Formula, Space group, Functional, Result
cubic LiIrAl2, Fm-3m, r²SCAN, distance between the nearest iridium and aluminum atoms 2.60 Å; distance between the nearest lithium and aluminum atoms 2.60 Å
rhombohedral CsAmS2, R-3m, r2SCAN+rVV10, B/G 1.78; speed of sound (longitudinal) 3.48 km s⁻¹; transverse wave speed c_T 1.97 km s⁻¹; mean sound speed 2.19 km s⁻¹; Θ_D 210 K; minimum lattice thermal conductivity κ_min 0.43 W/(m K)
orthorhombic Li5NiCl8, Cmmm, r2SCAN+U, formation enthalpy -1.65 eV atom⁻¹
monoclinic VCl2F2, P2/c, HSE, largest sphere-integrated V moment magnitude 0.83 Bohr magnetons
BaCa3Ni2, C2/m, r2SCAN+rVV10, Ba 5d partial density of states at the Fermi level per eV per Ba atom 0.75; Ca 3d partial density of states at the Fermi level per eV per Ca atom 0.38; Ni 3d partial density of states at the Fermi level per eV per Ni atom 0.50
tetragonal KPbPuBr6, P4_2nm, r2SCAN+U, computed direct gap E_g^dir 1.97 eV; computed E_g^SOC 1.72 eV
RbSrGeCl5, C2/c, r2SCAN+rVV10 shifted to the HSE06 gap, n(589 nm) at 15° from c 1.74; n_b(589 nm) 1.75; RI at 589 nm (vibration direction 38° from a) 1.82
orthorhombic C8H2N10O9, Fdd2, HSE, computed direct gap E_g^dir 3.87 eV; computed E_g^SOC 3.84 eV
rhombohedral CaLa3Rh8, R3m, r²SCAN, imaginary dielectric function ε_2 (interband only) at 3 eV 17; imaginary dielectric function ε_2 (interband only) at 5 eV 8.8
hexagonal Y3RhGa5, P-62m, r²SCAN, g(E_F) 0.29 per eV per atom
hexagonal SrHfSi3O9, P-6c2, r²SCAN, band gap pressure coefficient 42.7 meV/GPa; computed volume deformation potential of the band gap a_V -4.83 eV; computed slope of the minimum direct gap vs. ln(V/V_0) -4.60 eV; modulus of hydrostatic compression 113 GPa
cubic Cu3ZnCo4O12, Im-3, r2SCAN+U, real permittivity ε′ at 633 nm 12; imaginary part of the relative permittivity at 633 nm 5.2